Relaxed structures from a DFT study of the aqueous cleavage of the Si-O bond of Si(OH)3-OC2H5 (a cluster model of deposited SiO2) by HF; 3 further explicit waters

They can include metastable forms and fragments. Learned potentials proposed many of the starting structures.

The reactants' complex (2 C, 1 F, 15 H, 7 O and 1 Si atoms, singlet), relaxed in B3LYP-D4 in a continuum of water:
26
pbc="F F F"
C -2.237 -2.112 -0.801
C -1.369 -0.879 -0.955
O -0.603 -0.64 0.247
Si -0.911 0.563 1.33
O -0.887 2.014 0.592
O 0.171 0.404 2.533
O -2.422 0.454 1.949
F 2.584 1.421 2.083
O 1.896 -1.7 -0.03
O 2.848 0.786 -0.177
O 0.856 2.122 -1.503
H -2.787 -2.301 -1.736
H -1.621 -2.997 -0.577
H -2.97 -1.979 0.011
H -1.98 0.009 -1.186
H -0.644 -1.005 -1.774
H -0.277 2.123 -0.177
H 1.081 0.77 2.414
H -2.651 -0.313 2.494
H 2.725 1.149 1.039
H 0.96 -1.414 0.1
H 1.895 -2.21 -0.854
H 2.559 -0.173 -0.198
H 2.171 1.277 -0.708
H 0.512 1.632 -2.268
H 1.099 2.996 -1.849

The products' complex (2 C, 1 F, 15 H, 7 O and 1 Si atoms, singlet), relaxed in B3LYP-D4 in a continuum of water:
26
pbc="F F F"
C 1.058 -2.859 -1.126
C -0.373 -3.35 -1.189
O -1.237 -2.357 -0.59
Si -0.13 1.197 -0.714
O -1.073 0.164 -1.526
O -0.467 2.687 -1.229
O -0.253 1.087 0.906
F 1.414 0.865 -1.085
O -0.512 -1.356 1.878
O 0.379 3.261 2.492
O 0.483 4.73 0.187
H 1.373 -2.69 -0.084
H 1.726 -3.613 -1.569
H 1.181 -1.919 -1.686
H -0.491 -4.297 -0.638
H -0.69 -3.513 -2.232
H -1.136 -0.781 -1.224
H -0.117 3.483 -0.732
H -0.309 0.179 1.333
H -2.155 -2.671 -0.61
H 0.335 -1.751 2.138
H -0.771 -1.829 1.051
H 0.183 2.422 2.014
H 1.244 3.118 2.908
H 0.475 4.319 1.089
H -0.136 5.474 0.237

An intermediate (2 C, 1 F, 15 H, 7 O and 1 Si atoms, singlet), relaxed in B3LYP-D4 in a continuum of water:
26
pbc="F F F"
C -1.478 -0.033 -2.614
C -1.428 0.183 -1.11
O -0.082 0.176 -0.634
Si 0.58 1.496 0.275
O -0.589 1.322 1.49
O 2.019 0.599 0.458
O 0.352 2.567 -0.994
F 1.327 2.786 1.207
O -0.456 -1.118 2.713
O 0.82 -2.3 -0.851
O 1.695 -1.754 1.461
H -0.998 -0.985 -2.892
H -0.962 0.781 -3.146
H -2.524 -0.064 -2.961
H -1.986 -0.618 -0.592
H -1.922 1.133 -0.851
H -0.61 -0.24 2.276
H 2.712 1.101 0.913
H 0.615 3.474 -0.78
H -0.514 1.986 2.191
H -1.216 -1.669 2.466
H 0.845 -1.607 2.024
H 0.471 -1.356 -0.852
H 0.037 -2.869 -0.909
H 1.931 -0.812 1.134
H 1.362 -2.179 0.58

An intermediate (2 C, 1 F, 15 H, 7 O and 1 Si atoms, singlet), relaxed in B3LYP-D4 in a continuum of water:
26
pbc="F F F"
C -2.429 0.035 1.916
C -1.825 0.513 0.613
O -0.627 -0.254 0.302
Si -0.263 -0.932 -1.402
O -0.197 0.65 -1.947
O -1.723 -1.716 -1.3
O 1.103 -1.607 -0.717
F 0.091 -1.569 -2.945
O 1.221 0.968 1.561
O 2.935 -1.147 1.315
O 1.313 2.583 -0.646
H -1.716 0.147 2.747
H -3.324 0.634 2.148
H -2.727 -1.022 1.846
H -1.534 1.573 0.66
H -2.518 0.381 -0.225
H -0.047 0.732 -2.9
H -1.961 -2.206 -2.1
H 1.628 -2.117 -1.352
H 0.785 1.926 -1.157
H 0.159 0.167 0.822
H 1.98 0.338 1.567
H 1.418 1.625 0.849
H 2.316 -1.369 0.582
H 2.155 2.654 -1.12
H 3.789 -0.989 0.885

An intermediate (2 C, 1 F, 15 H, 7 O and 1 Si atoms, singlet), relaxed in B3LYP-D4 in a continuum of water:
26
pbc="F F F"
C 1.589 2.392 0.244
C 0.107 2.095 0.395
O -0.209 0.756 -0.022
Si -0.5 0.216 -1.577
O -0.545 -1.537 -0.907
O 0.791 -0.317 -2.486
O -2.083 -0.066 -2.018
F -0.481 1.761 -2.286
O 0.007 -0.824 2.176
O 1.602 -2.264 0.453
O -2.245 -1.962 1.072
H 2.192 1.669 0.816
H 1.81 3.403 0.623
H 1.899 2.346 -0.812
H -0.191 2.164 1.453
H -0.5 2.816 -0.171
H -1.264 -1.733 -0.234
H 1.181 0.372 -3.045
H -2.506 0.693 -2.445
H 0.309 -1.862 -0.488
H 0.174 -0.277 2.957
H -0.061 -0.199 1.409
H 1.221 -1.875 1.273
H 1.669 -3.216 0.625
H -1.575 -1.652 1.723
H -2.39 -2.899 1.274
